r2SCAN+rVV10 run on Sr2Ca3Sb3 (space group P63/mcm) finished: mean Bader atomic volume of strontium = 20.3 Å3, mean Bader atomic volume of calcium = 19.3 Å3, mean Bader atomic volume of antimony = 54.8 Å3
r²SCAN run on TiTaSbO₆ (space group P-31c) finished: formation energy = -2.62 eV atom⁻¹
r²SCAN run on barium ruthenium boride (Ba₂Ru₃B₅) (space group C2) finished: mean atomic volume = 15.2 Å^3/atom
r2SCAN+U run on RbMoO(PO₄)Cl (space group P4/nmm) finished: electron effective mass m* = 10.00 m0
r²SCAN run on Tm2Ni2In (space group Cmmm) finished: formation energy = -0.59 eV atom⁻¹
r²SCAN run on strontium platinum iridium nitride (Sr₂PtIrN₂) (space group Pmmm) finished: elastic stiffness constant C44 = 37.2 GPa, elastic stiffness constant C55 = 32.8 GPa, elastic stiffness constant C66 = 27.0 GPa
r2SCAN+rVV10 shifted to the HSE06 gap run on strontium mercury phosphide (Sr₂HgP₂) (space group Cmc2₁) finished: n (E ∥ a, λ = 589 nm) = 3.64, refractive index n along [010] at λ = 589 nm = 3.60, real part of the refractive index for E ∥ c at 589 nm = 3.57
r²SCAN run on AgSbSiO₅ (space group Pnna) finished: formation energy = -1.82 eV atom⁻¹
r2SCAN+rVV10 shifted to the HSE06 gap run on C₁₃H₁₃ClN₂O (space group P-1) finished: calculated excess of the optical onset over the energy gap = 0.09 eV, direct absorption edge (α = 10 μm⁻¹) = 2.56 eV, direct contribution to the absorption coefficient at 589 nm = 0.00 per μm, ideal PCE at 0.5 μm absorber thickness (direct transitions only) = 11.1 %
r²SCAN run on yttrium platinum gallium silicide (Y₃PtGa₃Si₂) (space group P-62m) finished: ε_2 at 0.5 eV excluding the intraband (Drude) term = 29, ε_2 at 0.75 eV excluding the intraband (Drude) term = 15, ε_2 at 1 eV excluding the intraband (Drude) term = 12, ε_2 at 1.25 eV excluding the intraband (Drude) term = 21, ε_2 at 1.5 eV excluding the intraband (Drude) term = 20, ε_2 at 2 eV excluding the intraband (Drude) term = 23
r²SCAN run on cesium cerium fluoride (CsCeF₅) (space group P2₁/c) finished: per-atom electron population of the occupied F(2p) states = 5.5, barycentre of the filled part of the F 2p band referenced to the valence band edge E_v = -1.23 eV
r2SCAN+rVV10 run on C₁₀H₁₄N₂O₂S (space group P-1) finished: E above hull = 225 meV atom⁻¹, atomization energy per atom = 4.58 eV atom⁻¹, density = 1.37 g cm⁻³
r2SCAN shifted to the HSE06 gap run on GdLuCu2O2Te2 (space group P4mm) finished: calculated excess of the optical onset over the energy gap = 0.23 eV, direct absorption edge (α = 10 μm⁻¹) = 3.09 eV, direct contribution to the absorption coefficient at 589 nm = 0.00 per μm, ideal PCE at 0.5 μm absorber thickness (direct transitions only) = 15.8 %
HSE run on lanthanum bismuth selenide (LaBiSe) (space group I4/mmm) finished: calculated energy gap = 0.00 eV
r2SCAN + spin-orbit coupling run on C19H17NS (space group P-1) finished: valence-band spin splitting = 0.00 meV, k-linear spin-splitting coefficient of the valence band = 0.00 eV Å, spin splitting of the conduction band = 0.00 meV, CB spin-splitting coefficient α = 0.00 eV Å
r²SCAN run on Co-Zn-Al compound Co₅ZnAl₄ (space group P4/mmm) finished: density of states at the Fermi level = 0.26 per eV per atom